Within DFT (r2SCAN), a neutral O vacancy in MoWO₆ [No. 14] is found to have a change in net magnetic moment per vacancy of 0.00 Bohr magnetons.
Within DFT (r2SCAN), marcasite-type NiSe2 [Pnnm] is found to have a total magnetic moment per atom of 0.0 μB/atom.
Within r2SCAN+rVV10, the (001) facet of Al₂In₂LiAs₃Se₂ [No. 119] is found to have a surface energy per unit area of 0.5 J/m^2.
Within hybrid DFT (HSE06), AgTbSe₂ [No. 62] (remark: 4f levels left out) is found to have a computed smallest direct band-gap energy Eg,dir of 2.68 eV and a computed band gap with SOC of 2.56 eV.